Computed values

We ran HSE on an Al vacancy with added 3 H near the interface of amorphous Al2O3 on amorphous InGaZnO4 (1.8 Å into the amorphous Al2O3 from interface 1) (remark: one site in one model; includes a wider rearrangement of the stack; not checked against measurements) and found that its interstitial-H binding energy (positive if bound) relative to 3 separate H_i 5.2 Å into amorphous Al2O3, Fermi energy at the a-InGaZnO4 gap center is 3.23 eV and its binding energy of 3 H atoms relative to separate interstitials 5.2 Å into amorphous Al2O3 (positive if bound), Fermi level at the amorphous InGaZnO4 conduction-band edge is 3.23 eV.
When Y_Ca in fluorite CaF2 (total magnetization (μB): 1 for q = 0, 0 for q = -1, metastable minimum for q = -1) is calculated with HSE (remark: one charge is never the lowest (negative U); one charge would lose its carrier to a band; such energies were too low in their lab check), the vertical excitation energy from the defect level to the CBM, initial charge state -1 is 1.40 eV and the classical (Franck-Condon) emission energy for radiative hole capture at charge -1 is 8.04 eV.
We ran GGA-PBEsol on Fe_4 cluster on monolayer MoSe2 (not reacted with the substrate) (remark: the same calculation in r2SCAN+rVV10 missed its lab check; rests on an intact structure that is metastable against reacting with the surface; the flat form isn't level) and found that its relative energy of the upright or heaped isomer with respect to the flat-lying isomer is -0.80 eV.
We ran rev-vdW-DF2 on an ordered monolayer of the carboxylic acid C8H8O2 (R-COOH → RCOO* + H*, R = benzyl, H* on a surface anion) on clean (-111) surface of monoclinic HfO2 (areal density 2.29 nm⁻², 1-molecule supercell) and found that its mean count of surface attachment bonds is 2 per molecule and its average distance from the adsorbate's O to the surface Hf atoms it is bonded to is 2.21 Å.
We ran r²SCAN on an O atom (bonded to 4 In; 3.25 Å from the defect) at interstitial H (charge +1; as a hydroxyl; nearest metals Ga at 2.3 Å, In at 2.4 Å, In at 2.6 Å, Ga at 2.7 Å and In at 2.9 Å) in amorphous In-Ga-O with In:Ga = 1:2 (remark: not checked against measurements; a learned potential made the glass; without the cell's charged background, about 0.2 eV higher per unit of positive charge; with the core hole its sign may differ) and found that its initial-state O 1s core-level binding energy shift relative to the O average in the defect-free film is 0.05 eV and its initial-state oxygen 1s core-electron binding energy minus that of the same atom without the defect is 0.12 eV.
We ran r²SCAN on an In atom (bonded to 6 O; 3.85 Å from the defect) at an O vacancy with one H 2.1 Å away (charge -1; as H on metal; the missing O was bonded to 3 In; the metals nearest to the vacant site are In at 1.6 Å, In at 1.8 Å, In at 2.1 Å, In at 3.6 Å and In at 3.8 Å) in amorphous In2O3 (a-In2O3) (remark: not checked against measurements; a learned potential made the glass; it may ionize in a larger cell; metals trap two of the electrons, and in HSE06 such forms are almost never as stable as charge +1; without the cell's charged background, about 0.2 eV higher per unit of positive charge; with the core hole its sign may differ) and found that its initial-state In 1s core-level binding energy shift relative to the In average in the defect-free film is -0.52 eV and its initial-state indium 1s core-electron binding energy minus that of the same atom without the defect is -0.06 eV.
We ran DD-PBE0 on HSE06 geometries on the Zr_Y–Zr_Y center in bixbyite Y2O3 (charge -1, spin 1/2, on the Y site with 6 O at a mean 2.28 Å and the Y site with 6 O at a mean 2.28 Å, about C1 symmetry, nucleus: Zr with 6 O at 2.10 to 2.81 Å, part of the defect, 3.49 Å from the atom with the most spin) and found that its N↑ − N↓ in the atom's Voronoi cell is 0.005 electrons.
When an O atom (bonded to 4 Zn; 2.90 Å from the defect) at an O vacancy holding two H (charge 0; as two H on metals; the missing O was bonded to 1 Ga and 3 Zn; nearest metals Ga at 1.8 Å, Zn at 2.0 Å, Zn at 2.7 Å, Zn at 2.8 Å and Zn at 3.1 Å) in amorphous Ga-Zn-O with Ga:Zn = 1:5 is calculated with LAK on r²SCAN geometries (remark: such values missed their lab check; a learned potential made the glass), the ¹⁷O NMR quadrupolar coupling parameter C_Q is 2.74 MHz.
When the Mg_Ga–Be_Ga center in β-Ga2O3 (C2/m) (charge -1, spin 1/2, on the Ga site with 4 O at a mean 1.84 Å and the Ga site with 6 O at a mean 2.00 Å, about C1 symmetry, nucleus: Mg with 6 O at 2.00 to 2.17 Å, part of the defect, 2.17 Å from the atom with the most spin) is calculated with PBEsol on HSE06 geometries (remark: the isotropic part lacks core polarization), the isotropic HFCC of magnesium-25 is 1.60 MHz and the ²⁵Mg axial hyperfine parameter b (A∥ = a + 2b) is -0.16 MHz.
When the Zn_Ga–Zn_Ga center in hexagonal GaN (charge 0, spin 1, about Cs symmetry, nucleus: Zn with 4 N at 1.99 to 2.06 Å, part of the defect, 2.06 Å from the atom with the most spin, mean of 2 alike) is calculated with r²SCAN on HSE06 geometries (remark: probably depends on the cell's size), the ⁶⁷Zn quadrupolar coupling constant CQ is 19.2 MHz and the N↑ − N↓ in the atom's Voronoi cell is 0.052 electrons.
We ran r²SCAN on an H interstitial defect near the Si3N4–GaN(1-100) interface (5.8 Å into the GaN from interface 2, bonded to 1 Ga + 1 N at charge +1, bonded to 3 Ga at charge -1) (remark: one site in one model; the H stays a proton, with its electrons on the stack's own atoms; the same calculation in HSE06 missed its lab check) and found that its effective correlation energy U (negative for negative-U behavior), charge state 0 is -1.34 eV.
We ran r²SCAN on a Zn atom (bonded to 5 O; 3.63 Å from the defect) at an O vacancy holding one H (charge +1; as H on metal; the missing O was bonded to 1 Ga and 2 Zn; nearest metals Ga at 1.8 Å, Zn at 2.1 Å, Zn at 2.8 Å, Zn at 3.2 Å and Zn at 3.3 Å) in amorphous In-Ga-Zn oxide (In:Ga:Zn = 1:1:4) (remark: not checked against measurements; a learned potential made the glass; without the cell's charged background, about 0.2 eV higher per unit of positive charge; with the core hole its sign may differ) and found that its initial-state Zn 1s core-level binding energy shift relative to the Zn average in the defect-free film is 0.15 eV and its initial-state zinc 1s core-electron binding energy minus that of the same atom without the defect is 0.03 eV.
When the loss of one H atom from adsorbed Si3H8 to the Si/Ti-terminated Ti5Si3(0001) surface, leaving SiH3SiHSiH3* and H* is calculated with harmonic transition-state theory on r²SCAN+rVV10//rev-vdW-DF2 (remark: the same calculation in rev-vdW-DF2 missed its lab check on barriers; run without spin, with rev-vdW-DF2's change with spin added; the program warned about an electronic state; it probably has a faster way to split), the lg(k_fwd/s⁻¹) at 200 °C is 10.0, the lg(k_fwd/s⁻¹) at 300 °C is 10.5, the lg(k_fwd/s⁻¹) at 400 °C is 10.9, the log10 of the reverse reaction rate per site in s⁻¹ at unit coverages and 300 °C is -4.1 and the common logarithm of the reaction probability per molecule striking the surface from the gas at 300 °C is 0.0.
We ran HSE on the Va_O–C_Si center in quartz (SiO2) (P3221) (total magnetization (μB): 1 for q = +1, 0 for q = 0, metastable minimum for q = +1) (remark: one charge is never the lowest (negative U); other motions may carry the capture; one vibration describes it poorly; such barriers missed their lab check, and real ones can be far lower) and found that its ΔEb for e⁻ capture (Marcus), initial charge state +1 is 0.16 eV.
When O_Te in zinc-blende CdTe (F-43m) (chemical potentials referenced to the elemental phases) is calculated with r²SCAN+rVV10 with HSE06 band edges (remark: not checked against measurements), the formation energy with the Fermi level at midgap is -0.29 eV and the equilibrium charge state for a mid-gap Fermi level is 0.00 e.
We ran harmonic transition-state theory on optB88-vdW//rev-vdW-DF2 on the reaction Al(C2H5)3* → Al(C2H5)2* + C2H5* on Al/Rh-terminated RhAl(110) precovered with 15.8 Al per nm² (1.01 nm² cell) (remark: the same calculation in rev-vdW-DF2 missed its lab check on clean surfaces' barriers; the surface itself rearranges; may be too fast, as any rise to the separated fragments isn't counted) and found that its lg(k_fwd/s⁻¹) at 200 °C is 12.8, its lg(k_fwd/s⁻¹) at 300 °C is 12.8, its lg(k_fwd/s⁻¹) at 400 °C is 12.8 and its common logarithm of the reaction probability per molecule striking the surface from the gas at 300 °C is 0.0.
We ran RPBE ΔSCF on r²SCAN+rVV10 geometries on an N atom (in C4H12N2Si; bonded to 2 C and Si) of reacted SiH2(NMe2)2 (split into C4H12N2Si (on Ir and O), H (on O) and H (on Ir)) on Ir(111) with one fcc-bound O atom per four top-layer Ir atoms (2×2 periodicity) (at a coverage of 0.98/nm²) (remark: not checked against measurements; other products may be lower) and found that its core-level N 1s binding-energy shift (relative to N bonded to 2 C and Si in gaseous SiH2(NMe2)2, after adding the adsorbate-free surface's work function) is -0.17 eV.
We ran rev-vdW-DF2 on the reaction Cu(acac)2* → Cu(acac)* + acac* on Al-terminated θ-CuAl2(001) precovered with 1.1 acac per nm² (1.83 nm² cell, acac: acetylacetonate) (remark: this method missed its lab check on clean surfaces' barriers; it may split as it lands; the saddle has no imaginary mode on a rigid slab) and found that its intrinsic activation energy of the surface step, from the adsorbed reactant is 0.08 eV.
We ran r²SCAN molecular dynamics on a struck Ga lattice atom in ordered In0.5Ga0.5As (CuAu-ordered zinc blende, 4 As nearest neighbours, 144-atom supercell at 0 K, recoil along [0.79 -1 -0.08], 30° from the nearest bond direction, impact parameter 0.6 Å to the Ga atom 4.1 Å ahead, single trajectory, 13.1 eV recoil energy) and found that its ΔE_pot at 653.31 fs (relative to the pristine crystal) is 8.08 eV and its ΔE_pot at 975.81 fs (relative to the pristine crystal) is 6.92 eV.
When vacancy-compensated Ga-doped Pca2₁ ZrO2, Ga on 6.25% of cation sites and vacancies on 1.56% of O sites ((001) thin film, 0% epitaxial strain, one Zr30Ga2O63 SQS supercell, lowest unconstrained path found for ferroelectric switching of 32 f.u.) is calculated with r²SCAN (remark: not checked against measurements), the energy barrier to polarisation reversal, ΔEb is 20.4 meV per formula unit.
We ran B3LYP-D4/C-PCM on the third intermediate in the aqueous cleavage of the Si-O bond of Si(OH)2F-OH by H3PO4 with H3O⁺ (3 further explicit waters, etchant at 1 mol/L, its parts already together, associative path; at this point: adduct) and found that its Si–O distance to the leaving group is 1.711 Å.
We ran r²SCAN+rVV10 on Pca2₁ Hf0.5Zr0.5O2 with an uncompensated oxygen-vacancy concentration of 1.56% of the O sublattice (uniform switching with polar-spacer interchange, (111) film, ε_biax = -2%, one quasirandom Hf16Zr16O63 cell) and found that its mean anion displacement relative to the cations is 0.603 Å and its path-averaged effective charge of an anion is -1.99 e.
We ran r²SCAN+rVV10 on the reaction La(NH2)2* + F* → La vacancy + LaF(NH2)2(g) at a top La atom (originally bonded to 9 F) on (0001) LaF3 (lateral cell area of 1.33 nm²) (remark: not checked against measurements; a state may be metastable) and found that its E_des(etch product) is 6.25 eV.
We ran r²SCAN on Pt_Al in wurtzite AlN (μ_tot(q = +1) = 2 μB, μ_tot(q = 0) = 3 μB) (remark: such barriers missed their lab check, and real ones can be far lower) and found that its classical barrier for hole capture at charge state 0 (configuration-coordinate diagram) is 0.14 eV and its Marcus-theory energy barrier to hole capture, initial charge 0 is 0.07 eV.
We ran transition-state theory on HSE06-D3(BJ)//r²SCAN+rVV10 on the reaction AlMe2* → AlMe* + Me* (further dissociation; following AlMe3 → AlMe2* + Me*; the grafted Al is bonded to two O and one Zn of the surface) on uncovered (10-10) face of ZnO in the wurtzite structure (1.34 nm² slab cell) (remark: not checked against measurements) and found that its base-10 logarithm of the barrier-crossing rate constant in s⁻¹ at 100 °C is 5.1, its base-10 logarithm of the barrier-crossing rate constant in s⁻¹ at 200 °C is 7.0, its base-10 logarithm of the barrier-crossing rate constant in s⁻¹ at 300 °C is 8.3 and its base-10 logarithm of the barrier-crossing rate constant in s⁻¹ at 400 °C is 9.1.
When an Al atom (in C2H6Al; bonded to 2 C, and to 2 O of the surface) of the adsorbed product of the step O-H* + AlMe3 → O-AlMe2* + CH4 on OH- and H-passivated Ge(100)-2×1 (one of each per dimer, OH lining one side of the row and H the other) (at a coverage of 0.78/nm²) is calculated with r²SCAN on r²SCAN+rVV10 geometries (remark: the product may have lower forms), the net Bader charge of the aluminum atom in the ground state is 2.37 e, the Q_Bader of Al (final state, incl. core-hole charge) is 2.58 e and the Bader electron gain ΔN of the adsorbate in response to core ionization (overestimates the transferred charge) is 0.27.
We ran LDA on O-substituted wurtzite AlN (anion-site fraction 6.25%) with compensating cation vacancies (cation-site fraction 2.08%) ((0001) film at +3% biaxial strain, Al47N45O3 cell, lowest unconstrained path found for polarization reversal in 48 formula units) (remark: not checked against measurements) and found that its energy barrier to polarisation reversal, ΔEb is 70.3 meV per formula unit.
When a C atom (bonded to H and 2 C, and to Ta of the surface; C-C 1.44 to 1.52 Å, C-surface Ta 2.37 Å; one of 4 alike) of intact adsorbed aniline on bare cubic TaN(100), distorted (coverage 0.65 per nm²) is calculated with r²SCAN ΔSCF on r²SCAN+rVV10 geometries (remark: not checked against measurements; the thin slab distorts; the surface is metastable, as it has a lower form; the slab is probably too thin, so it may be 0.4 eV off), the core-level C 1s binding-energy shift (relative to C bonded to H and 2 C in gaseous aniline, a mean over 4 such atoms, after adding the adsorbate-free surface's work function) is -2.29 eV, the initial-state part of the C 1s shift (relative to C bonded to H and 2 C in gaseous aniline, a mean over 4 such atoms, after adding the adsorbate-free surface's work function) is 0.10 eV and the final-state (screening) part of the C 1s shift (relative to C bonded to H and 2 C in gaseous aniline, a mean over 4 such atoms, after adding the adsorbate-free surface's work function) is -2.39 eV.
We ran DD-r²SCAN on the Y_Hf–Al_Zr center in ordered Hf0.5Zr0.5O2 (Pc) (alloy with ordered site occupancies, energetically preferred defect structure taken separately for each charge) (remark: not checked against measurements) and found that its relaxation volume in charge state 0 is 6.3 Å^3, its biaxial strain coefficient of the formation energy, (001) plane, tensile strain positive, charge state q = 0 is -78 meV/% and its dE_f/dε (uniaxial stress ∥ [100], tensile ε > 0, q = 0) is 13 meV/%.
When Li_Nb in Nb4N3 (niobium nitride) (I4/mmm) (most favorable crystallographically distinct site, rich conditions limited only by the pure elements or spontaneous vacancies, no other intermetallics or compounds included) is calculated with PBEsol on r²SCAN geometries (remark: not checked against measurements), the solution energy of Li under Nb-rich conditions, relative to bulk Li is 0.39 eV and the solution energy of Li under N-rich conditions, relative to bulk Li is -1.64 eV.
When an O atom (bonded to 3 In and 1 Zn at 1.94 to 2.27 Å) in amorphous In-Zn-O with In:Zn = 5:1 (defect-free quenched configuration #7) is calculated with r²SCAN with semicore states (remark: such values missed their lab check; a learned potential made the glass), the ¹⁷O NMR quadrupolar coupling parameter C_Q is -2.92 MHz.
We ran detailed balance with unit sticking on rev-vdW-DF2 on Al(N(CH3)2)2(EtCp) adsorbed on Al/Ru-terminated RuAl(110) (remark: this method missed its lab check on binding energies; an adsorbate's ring lies on the surface, and has nearly left its metal) and found that its base-10 logarithm of the desorption rate constant in s⁻¹ at 200 °C is -21.7, its base-10 logarithm of the desorption rate constant in s⁻¹ at 300 °C is -13.9 and its base-10 logarithm of the desorption rate constant in s⁻¹ at 400 °C is -8.4.